Computed values

With DFT-LDA, we obtain for As2 Au1 Ba4 Cu1 in P4/mmm (remark: doubtful: the gap is so narrow that the bands may be inverted) an electron band mass of 0.12 m_0.
With r2SCAN-L, we obtain for H4 Pt1 Sr1 in Immm an electron band mass of 0.31 m_0.
Calculations on PtS2Cl6 in P-1 with TASK (remark: doubtful) yield an electron band mass of 0.93 m_0.
Calculations on rhombohedral MoS₂ ([1-100]–[0001] shear strain: +1.5%) with r2SCAN+D3(BJ) (remark: doubtful) yield an electron band mass of 0.67 m_0. Experimentally, MoS2 (P63/mmc) has an electron mass of 0.85 m_e (approximate, electron-doped surface layer, density of order 1e13 cm-2, ARPES).
Calculations on S4 Se1 Sr6 Te1 in C2/m (at 2 GPa) with HSE06 hybrid DFT (remark: doubtful) yield an electron band mass of 0.39 m_0.
Calculations on C2H4N2S2 in P21/c with rVV10 yield an electron band mass of 1.17 m_0.
Calculations on Bi1 Co1 Ti1 in F-43m with DFT (PBEsol) yield an electron band mass of 2.04 m_0.
Calculations on hexagonal CdSe ([11-20]–[0001] shear strain: +6.75%) with DFT (PBEsol) yield an electron band mass of 0.05 m_0. Experimentally, unstrained CdSe (wurtzite, P63mc) has an electron mass of 0.13 m_e (300 K).
With r2SCAN meta-GGA, we obtain for Al1 K1 Se2 in I4/mcm (under biaxial strain of +2.4% in the (001) plane) an electron band mass of 0.24 m_0.
With TPSS, we obtain for MgTiO3 in Cmcm an electron band mass of 1.15 m_0.
Calculations on 36H-SiC (under biaxial strain of -0.75% in the (0001) plane) with r2SCAN meta-GGA yield an electron band mass of 0.51 m_0. In the lab, unstrained SiC (phase not stated) shows an electron mass of 0.6 m_e (mean value).
With r2SCAN meta-GGA, we obtain for Al1 Li1 O2 in P6₃/mmc (at 4 GPa) an electron band mass of 0.53 m_0.
With HSE06 hybrid DFT, we obtain for Ba2 Bi1 Cu2 Sb1 in P-4m2 (remark: doubtful) an electron band mass of 0.28 m_0.
With r2SCAN meta-GGA, we obtain for Pb4 S4 Te1 Zn1 in I4/m an electron band mass of 0.23 m_0.
Calculations on Pt1 S7 Sn3 Te1 in R3m (uniaxial strain ε = +2% along [0001]) with SCAN yield an electron band mass of 0.58 m_0.
Calculations on O8 P2 Pb1 Zr1 in C2/m with rSCAN (remark: doubtful) yield an electron band mass of 1.84 m_0.
Calculations on C1 S2 in P4₂/mnm (at 2 GPa) with rVV10 yield an electron band mass of 0.81 m_0.
Calculations on Ba4 I1 Sb1 Te2 in I4/mmm with r2SCAN meta-GGA (remark: doubtful) yield an electron band mass of 0.36 m_0.
Calculations on CdGa2SiO6 in R3 with r2SCAN meta-GGA yield an electron band mass of 0.27 m_0.
With DFT (PBEsol), we obtain for Ag1 Au2 Fr1 K2 P2 in C2/m (remark: doubtful) an electron band mass of 0.21 m_0.
Calculations on O3 S1 Sr4 in P-43m with r2SCAN meta-GGA yield an electron band mass of 0.43 m_0.
Calculations on K2PbBr4 in C2/m with DFT (PBEsol) yield an electron band mass of 0.58 m_0.
With HSE06 hybrid DFT, we obtain for O3 Pb1 Zr1 in Amm2 (uniaxial strain ε = -0.75% along [001]) an electron band mass of 0.34 m_0.
With LDA+U, we obtain for Au2Bi2ZrO4Se2 in I4/mmm (remark: doubtful: the gap is so narrow that the bands may be inverted) an electron band mass of 0.25 m_0.